## Ta2VAu2 (I4/mmm)
r2SCAN results
number of 5d electrons per tantalum atom in filled states: 4.0
tantalum 5d band centre (filled states only, Fermi level at zero): -2.38 eV
number of 3d electrons per vanadium atom in filled states: 4.0
vanadium 3d band centre (filled states only, Fermi level at zero): -1.37 eV
number of 5d electrons per gold atom in filled states: 9.5
gold 5d band centre (filled states only, Fermi level at zero): -5.41 eV

## ScNiSn (P-62m)
r2SCAN results
number of 5p electrons per tin atom in filled states: 3.1
tin 5p band centre (filled states only, Fermi level at zero): -3.36 eV